First-principles data

[r²SCAN] gallium nitride, complex of a gallium-site vacancy and an aluminum substitutional on gallium, charge -2, C1 symmetry, further mode above the host's phonon bands: the 2nd highest of 4, largest on an N with 3 Ga as neighbours: harmonic wavenumber ν̃ = 781 cm⁻¹
[r²SCAN+rVV10] Si0.75Ge0.25(001) slab with 2×1 reconstruction and H passivation of the remaining surface sites, band of the symmetric Si-H stretch of SiH3 bonded to Si (2 modes per cell) at the reacting site after the step Si2H6(g) → SiH3* + SiH3* (at the two atoms of one dimer (bare Si and bare Si)), simulation cell of 2.4 nm² (remark: the product may have lower forms): ω_harm (intensity-weighted mean) = 2194 cm⁻¹, band position with Morse anharmonic correction = 2117 cm⁻¹, vibrational wavenumber in the harmonic approximation with hydrogen exchanged for deuterium = 1561 cm⁻¹
[GGA-PBEsol] OH-terminated α-cristobalite SiO2(101) with 4.9 single Si-OH groups per nm², band of the bend of OH bonded to Hf and Si (the lower in wavenumber of 2 such; one mode per cell) at the reacting site before the step Hf-O-H* + SiH(NMe2)3 → Hf-O-SiH(NMe2)2* + HNMe2 (earlier: HfCl4 binds at O-H and loses Cl as HCl, then H2O replaces the grafted group's Cl with OH, releasing HCl (three times)), simulation cell of 1.6 nm² (remark: such values missed their lab check in r2SCAN+rVV10; less sure, as it couples to atoms that were held): band position (harmonic approximation) = 546 cm⁻¹
[HSE06 at r²SCAN's lattice] cubic scandium oxide, complex of hydrogen in an interstitial position and a fluorine substitutional on oxygen, charge 0, C1 symmetry, local vibrational mode: the highest of 3: ω_harm (80-site cell, 1 k-point) = 1454 cm⁻¹
[rev-vdW-DF2] clean (111) surface of iridium, band of the skeletal bend at CH bonded to two C and Co (mixed with the bend of CH bonded to two C and Co; the higher in wavenumber of 2 such; one mode per cell) at the reacting site after the step CoCp(CO)2 → Co(C5H5)(CO)* + CO*, simulation cell of 1.0 nm² (remark: such values missed their lab check in r2SCAN+rVV10; the product may have lower forms): band position (harmonic approximation) = 806 cm⁻¹
[GGA-PBEsol] β-Si3N4(0001) functionalized with NH2 at 6.0/nm² and NH at 6.0/nm², band of the antisymmetric deformation of CH3 bonded to C (mixed with the scissor of CH2 bonded to two C; 3 modes per cell) at the reacting site after the step N-H* + Si(nPr)(OMe)3 → N-Si(nPr)(OMe)2* + MeOH, simulation cell of 1.5 nm² (remark: such values missed their lab check in r2SCAN+rVV10; the product may have lower forms): ω_harm (intensity-weighted mean) = 1418 cm⁻¹
[r²SCAN+rVV10] otherwise H-covered Si(001)-2×1, band of the Si-H stretch of SiH bonded to three Si (one mode per cell) at the reacting site after the step BH3(g) → BH2* + H* (at neighbouring atoms of two dimers in one row (bare Si and bare Si)), 2.4 nm² cell (remark: the product may have lower forms): band position (harmonic approximation) = 2187 cm⁻¹, band position with Morse anharmonic correction = 2107 cm⁻¹, vibrational wavenumber in the harmonic approximation with hydrogen exchanged for deuterium = 1573 cm⁻¹
[r²SCAN+rVV10] Ru(0001), with a quarter layer of O in hcp hollows (2×2), band of the in-plane vibration of H bonded to three Ru (the lower in wavenumber of 2 such; 2 modes per cell) at the reacting site after the step H2 → H* + H* (H2 dissociates at a bond to H), 1.0 nm² cell (remark: such values missed their lab check in r2SCAN+rVV10; the product may have lower forms): ω_harm (intensity-weighted mean) = 735 cm⁻¹, vibrational wavenumber in the harmonic approximation with hydrogen exchanged for deuterium = 520 cm⁻¹
[GGA-PBEsol] amorphous InGaZnO4 with 6.9 OH per nm², band of the Ga-O stretch of OH bonded to Ga (one mode per cell) at the reacting site before the step O-H* + O-Si(SiCl3)Cl2* → (O)2Si(SiCl3)Cl* + HCl (earlier: Si2Cl6 binds at O-H and loses Cl as HCl; SiCl3 = trichlorosilyl), 1.2 nm² cell (remark: such values missed their lab check in r2SCAN+rVV10; one small patch, and a learned potential made the glass): band position (harmonic approximation) = 602 cm⁻¹
[r²SCAN] 2H-molybdenum disulfide, complex of a rhenium substitutional on molybdenum and a carbon substitutional on sulfur, 2H polytype, at the measured lattice, charge 0, Cs symmetry, local vibrational mode: the highest of 3: harmonic wavenumber ν̃ = 601 cm⁻¹, harmonic vibrational wavenumber after ¹²C → ¹³C isotopic substitution of the defect's C = 579 cm⁻¹
[GGA-PBEsol] surface-hydroxylated α-Al2O3(0001) with bridge-bonded OH at an areal density of 15.3 nm⁻², band of the antisymmetric C-H stretch of CH3 bonded to N (the higher in wavenumber of 2 such; 2 modes per cell) at the reacting site before the step O-H* + O-SiMe2(NMe2)* → (O)2SiMe2* + HNMe2 (earlier: SiMe2(NMe2)2 binds at O-H and loses NMe2 as HNMe2), simulation cell of 1.4 nm² (remark: such values missed their lab check in r2SCAN+rVV10): ω_harm (intensity-weighted mean) = 3031 cm⁻¹
[r²SCAN+rVV10] clean (110) surface of molybdenum, band of the Mo-C stretch of C bonded to three Mo and O (one mode per cell) at the reacting site after the step Ru(dmbd)(CO)3 → Ru(dmbd)(CO)2* + CO* (dmbd = 2,3-dimethylbutadiene), simulation cell of 1.1 nm² (remark: such values missed their lab check in r2SCAN+rVV10; the product may have lower forms): band position (harmonic approximation) = 413 cm⁻¹, vibrational wavenumber in the harmonic approximation with hydrogen exchanged for deuterium = 413 cm⁻¹
[HSE06 at r²SCAN's lattice] fluorite calcium fluoride, complex of a fluorine-site vacancy and an oxygen substitutional on fluorine, charge -1, C2v symmetry, local vibrational mode: the highest of 3: harmonic wavenumber ν̃ = 481 cm⁻¹
[HSE06 at r²SCAN's lattice] monoclinic zirconia, complex of a silicon substitutional on zirconium and a gallium substitutional on zirconium, charge -1, C1 symmetry, local vibrational mode: the 2nd highest of 3 (remark: its lab check passed, but had no case like this): harmonic wavenumber ν̃ = 885 cm⁻¹
[PBEsol at r²SCAN's lattice] bixbyite yttrium oxide, complex of a hafnium substitutional on yttrium and an aluminum substitutional on yttrium, charge +1, C1 symmetry, local vibrational mode: the 2nd highest of 2 found about its light atoms, mostly of atoms other than the defect's Al (remark: its lab check passed, but had no case like this; the structure may be metastable in r2SCAN): harmonic wavenumber ν̃ = 626 cm⁻¹
[GGA-PBEsol] (OH + H)/AlN(10-10) at full coverage (one OH atop each surface Al, one H atop each surface N), band of the torsion of CH3 bonded to N (mixed with the skeletal bend at Hf bonded to three N and two O; 3 modes per cell) at the reacting site after the step O-H* + Hf(NMe2)4 → O-Hf(NMe2)3* + HNMe2, simulation cell of 0.9 nm² (remark: the product may have lower forms; less sure, as it couples to atoms that were held): ω_harm (intensity-weighted mean) = 305 cm⁻¹
[r²SCAN+rVV10] clean Si0.5Ge0.5(001)-2×1, band of the Si-Si stretch of SiH3 bonded to Si (mixed with the motion of the slab's own bonds; one mode per cell) at the reacting site after the step Si2H6(g) → Si2H5* + H* (at the two atoms of one dimer (bare Si and bare Si)), 2.5 nm² cell (remark: the product may have lower forms): band position (harmonic approximation) = 414 cm⁻¹, vibrational wavenumber in the harmonic approximation with hydrogen exchanged for deuterium = 391 cm⁻¹
[r²SCAN] ordered Hf0.5Zr0.5O2 (#7), complex of interstitial oxygen and interstitial oxygen, polar orthorhombic phase, Hf and Zr in alternate (001) planes, charge +2, at a 3-fold site of O, C1 symmetry, local vibrational mode: the highest of 3, mainly a stretch of O-O (remark: its lab check passed, but had no case like this; the structure may be metastable in r2SCAN): harmonic wavenumber ν̃ = 942 cm⁻¹, ω_harm (96-site cell, 1 k-point) = 951 cm⁻¹, harmonic LVM wavenumber, double ¹⁸O substitution for ¹⁶O: one nearby O and whichever of the defect's 3 O atoms has the shortest nearest-neighbour distance = 914 cm⁻¹, ω_harm (¹⁶O → ¹⁸O at an O 1.46 Å from the defect O) = 920 cm⁻¹
[PBEsol at r²SCAN's lattice] gallium arsenide, complex of an oxygen substitutional on arsenic and a boron substitutional on gallium, charge +1, Cs symmetry, local vibrational mode: the highest of 4, mainly a stretch of O-B (remark: the structure may be metastable in r2SCAN): ω_harm (64-site cell, 1 k-point) = 1278 cm⁻¹
[r²SCAN+rVV10] hydroxyl-covered monoclinic HfO2(001) with 7.6 bridged OH groups per nm², band of the antisymmetric Hf-O stretch of OH bonded to three Hf (mixed with the antisymmetric Hf-O stretch of OH bonded to two Hf; one mode per cell) at the reacting site after the step O-H* + HfCl4 → O-HfCl3* + HCl, simulation cell of 1.1 nm² (remark: such values missed their lab check in r2SCAN+rVV10; the product may have lower forms; less sure, as it couples to atoms that were held): band position (harmonic approximation) = 415 cm⁻¹, vibrational wavenumber in the harmonic approximation with hydrogen exchanged for deuterium = 380 cm⁻¹
[rev-vdW-DF2] clean Ge(001)-(2×1) surface, band of the umbrella of CH3 bonded to Si (one mode per cell) at the reacting site after the step SiH3CH3(g) → SiH2CH3* + H* (at the two atoms of one dimer (bare Ge and bare Ge)), simulation cell of 2.6 nm² (remark: the product may have lower forms): band position (harmonic approximation) = 1229 cm⁻¹
[r²SCAN] A-type lanthanum oxide, complex of hydrogen in an interstitial position and an aluminum substitutional on lanthanum, charge -1, Cs symmetry, local vibrational mode: the 3rd highest of 7: harmonic wavenumber ν̃ = 803 cm⁻¹, ω_harm (70-site cell, 1 k-point) = 801 cm⁻¹, harmonic wavenumber after ¹⁶O → ¹⁸O isotopic substitution of one oxygen atom 1.78 Å from the defect's aluminum = 800 cm⁻¹
[PBEsol at r²SCAN's lattice] gallium phosphide, complex of hydrogen in an interstitial position and a nitrogen substitutional on phosphorus, charge -1, C2v symmetry, local vibrational mode: the highest of 6, an asymmetric Ga-H-Ga stretch (remark: the cell may be too small): ω_harm (64-site cell, 1 k-point) = 1258 cm⁻¹
[HSE] 2H-tungsten disulfide, complex of hydrogen in an interstitial position and a tantalum substitutional on tungsten, 2H polytype, at the measured lattice, charge 0, C2v symmetry, local vibrational mode: the 3rd highest of 4: harmonic wavenumber ν̃ = 753 cm⁻¹